an extra Nb atom in amorphous Ru72B28, relaxed from the largest voids, mean over sites by RPBE on r²SCAN geometries (remark: not checked against measurements; a learned potential made the glass; other atoms move most in some hops) -> E_sol at the saddle point of the easiest hop, referenced to bulk Nb 1.96 eV
La atom inserted into amorphous TaC, relaxed from the largest voids, mean over sites by RPBE on r²SCAN geometries (remark: the same calculation in r2SCAN missed its lab check; a learned potential made the glass; an estimate, as the glass settled further at some sites; some hops end in hardly any well; the glass settled further at some sites; other atoms move most in some hops; some hops don't start from their lowest state; single hops understate the barrier to diffusion) -> E_sol at the saddle point of the easiest hop, referenced to bulk La 2.05 eV